First-principles data

We ran HISS on one added water molecule (whole or as two hydroxyls) in amorphous In-Ga-Zn oxide (In:Ga:Zn = 5:1:3) (Fermi level at the conduction band minimum, against water vapour) (remark: a learned potential made the glass; not checked against measurements, and a related check on crystals missed; without dispersion) and found that its standard deviation over sites beside voids of the formation energy (charge 0, as two hydroxyls) is 0.36 eV and its standard deviation over sites beside voids of the formation energy (charge 0, as a whole molecule) is 0.30 eV.
When absorbed moisture (a single H2O, molecular or as two -OH groups) in amorphous indium-gallium-zinc oxide with a metal atom ratio of 3:1:2 (Fermi level at the conduction band minimum, against water vapour) is calculated with HSE06 (relaxed in HSE06) (remark: a learned potential made the glass; not checked against measurements, and a related check on crystals missed; without dispersion), the standard deviation over sites beside voids of the formation energy (charge 0, as two hydroxyls) is 0.46 eV and the standard deviation over sites beside voids of the formation energy (charge 0, as a whole molecule) is 0.23 eV.
When a water molecule taken up intact or as two OH groups by a loosely packed amorphous InGaZnO₄ network of density 5.53 g/cm³ (Fermi level at the conduction band minimum, against water vapour) is calculated with r2SCAN meta-GGA (remark: a learned potential made the glass; not checked against measurements, and a related check on crystals missed; without dispersion), the standard deviation over sites beside voids of the formation energy (charge 0, as two hydroxyls) is 0.26 eV and the standard deviation over sites beside voids of the formation energy (charge 0, as a whole molecule) is 0.18 eV.
We ran HSE06 (relaxed in HSE06) on one added water molecule (whole or as two hydroxyls) in amorphous In-Ga-Zn oxide (In:Ga:Zn = 2:3:1) (Fermi level at the conduction band minimum, against water vapour) (remark: a learned potential made the glass; not checked against measurements, and a related check on crystals missed; without dispersion) and found that its standard deviation over sites beside voids of the formation energy (charge 0, as two hydroxyls) is 0.42 eV.
We ran HSE06 (relaxed in HSE06) on an interstitial O2 molecule in amorphous In-Ga-Zn oxide (In:Ga:Zn = 4:1:1) (Fermi level at the conduction band minimum, against O2 gas) (remark: a learned potential made the glass; not checked against measurements, and a related check on crystals missed; without dispersion) and found that its standard deviation over sites beside voids of the formation energy (charge 0) is 0.32 eV, its standard deviation over sites beside voids of the formation energy (charge -1) is 0.36 eV and its standard deviation over sites beside voids of the formation energy (charge -2) is 0.30 eV.
We ran HSE06 (relaxed in HSE06) on (N₂)_i in a-InGaO (In:Ga = 1:5) (relative to N₂ in the gas phase, for EF at the conduction band minimum) (remark: a learned potential made the glass; not checked against measurements; without dispersion) and found that its standard deviation over sites beside voids of the formation energy (charge 0) is 0.37 eV.
We ran DD-PBE0 on an interstitial N2 molecule in amorphous In-Ga oxide (In:Ga = 2:1) (Fermi level at the conduction band minimum, against N2 gas) (remark: a learned potential made the glass; not checked against measurements; without dispersion) and found that its standard deviation over sites beside voids of the formation energy (charge 0) is 0.63 eV.
We ran HSE06 hybrid DFT on (N₂)_i in a-InGaO (In:Ga = 3:1) (relative to N₂ in the gas phase, for EF at the conduction band minimum) (remark: a learned potential made the glass; not checked against measurements; without dispersion) and found that its standard deviation over sites beside voids of the formation energy (charge 0) is 0.24 eV.